With r2SCAN, we obtain for a neutral Cu vacancy in Sc2CuGa2 (space group C2/m) (30-atom cell) a mean outward shift of the defect site's first shell of neighbours of -0.001 Å and a largest shift of a host atom of 0.137 Å.
With PBEsol, we obtain for Zn_In in InGaSn2 (space group P4/mmm, #123) (on 1 of 8 sublattice sites) (remark: doubtful: the cells may differ in a second way, such as a distortion that only some of them made, so their differences needn't come from the stated change) a substitution energy of 0.94 eV.
Calculations on a (010) slab of YZrSe3 (space group P21/m, #11) (t_film = 3.8 Å) with v2-sregTM yield an electron affinity of 4.22 eV.
Calculations on V_Ni^× (site 3 of 3) in Ni3Zn (space group I4/mmm, #139) (supercell size: 32 atoms) with r2SCAN yield a mean outward shift of the defect site's first shell of neighbours of -0.017 Å and a largest shift of a host atom of 0.059 Å.
Calculations on Te_P in Hg2SnSiP4 (space group I-4, #82) (on 1 of 16 sublattice sites) with r2SCAN (remark: doubtful) yield a substitution energy of 0.95 eV.
Calculations on Ga_Au (site 3 of 3) in Au5Ag (space group P-6m2, #187) (Ga doping level: 20%) with HSE12s yield a density of states within about 0.4 eV of the Fermi level of 0.232 states/eV per atom.
Calculations on FeIr2Rh (space group Pmm2, #25) with PBEsol (remark: not the ground state) yield a volume of 13.2 Å³ per atom.
With r2SCAN, we obtain for a (10-10) slab of WCo (space group R-3m, #166) (t_film = 5.4 Å) a work function of 4.55 eV.